Calculated properties

Compound  Symmetry  Case  Method  Remark  Result
surface-hydroxylated m-HfO₂(1̄11) (2.3 OH_t and 2.3 OH_br per nm²)  -  surface O atom (bonded to 3 Hf, and to Si of the adsorbate; 1.4 Å below the adsorbate-free surface's top heavy atom) beside intact adsorbed SiH2(NMe2)2, coverage 0.76 per nm²  r²SCAN on r²SCAN+rVV10 geometries  a bond of the surface opens  Bader atomic charge q(O) in the electronic ground state -1.50 e; Bader atomic charge q(O) in the core-hole final state, hole charge counted -0.91 e
bare bixbyite In2O3(111)  -  O atom (bonded to C, and to In of the surface) of intact adsorbed acetic acid, coverage 0.56 per nm²  r²SCAN on r²SCAN+rVV10 geometries  at best metastable, as a reacted form is lower  Bader atomic charge q(O) in the electronic ground state -1.23 e; Bader atomic charge q(O) in the core-hole final state, hole charge counted -0.72 e; extra electrons in the adsorbate's Bader volumes with the core hole relative to the ground state (overestimate of charge transfer) 0.35
hexagonal lanthana  P3̄m1  Al substitutional on La complexed with a Ge substitutional on La, charge -1  r2SCAN  -  Bader atomic charge at a single O site (distance to defect centre: 3.6 Å) -1.41 e; average Bader charge of 2 O atoms 4.4 Å from the defect center -1.40 e; Bader atomic charge at a single O site (distance to defect centre: 4.5 Å) -1.40 e; Bader atomic charge at a single O site (distance to defect centre: 4.9 Å) -1.37 e; Bader atomic charge at a single La site (distance to defect centre: 5.0 Å) 2.09 e; Bader atomic charge at a single O site (distance to defect centre: 5.3 Å) -1.41 e